Computed values

We ran r2SCAN+D4 on AuOF (#148) and found that its net magnetic moment μ is 0.00 μB per atom.
When Ga2In2PAs3 on Ga2AsSb at −1% strain, anion first is calculated with DFT-PBEsol, the abs(ε_barrier) is 0.129 %.
When In2ZnTe2O10 (#136) is calculated with DD-r2SCANH with spin-orbit coupling, the calculated bandgap is 3.76 eV.
When NV⁻ in diamond with back Ge at (−1, 0, −1)% strain is calculated with r2SCAN energies of spin-polarised determinants, the E(S=0) − E(S=1) is 0.21 eV.
We ran r2SCAN+rVV10 on a (110)-oriented barium lithium fluoride surface (#221) and found that its γ_surf is 0.82 J m-2.
When AsTe3 (#5) (no spin) is calculated with r2SCAN+rVV10, the volumetric mass density is 6.26 g/cm^3, the E_coh per atom is 2.58 eV atom⁻¹ and the DOS(EF) is 0.044 per eV per atom.
When the (103) surface of Rh2BeH2 (I4/mmm) is calculated with DFT-PBE, the E_vac − EF is 5.13 eV.
When half-Heusler CoHfSb is calculated with DFT-HSE06, the calculated bandgap is 1.50 eV.
When a (111)-oriented InZrPd2 surface (#225) is calculated with DFT-r2SCAN, the γ_surf is 1.56 J m-2.
When a (101)-oriented PdCaSi3 surface (#107) is calculated with DFT-r2SCAN, the γ_surf is 1.01 J m-2.
We ran DFT-r2SCAN on a (0001)-oriented ZrHf2TlS6 surface (#189) (another cut) and found that its E_vac − EF is 2.67 eV.
When Ga2NiHf (#107) is calculated with DFT-r2SCAN, the net magnetic moment μ is 0.00 μB per atom.